Calculated properties

CaZnP (C2/m) by PBEsol -> volume per atom 21 Å^3/atom
rhombohedral Al₃Ga₂BN₆ (R3, rhombohedral), neutral V_B, 48-atom host supercell by r2SCAN+D4 -> net μ_spin per cell 3 μ_B, largest local spin magnetic moment μ_spin 0.536 μ_B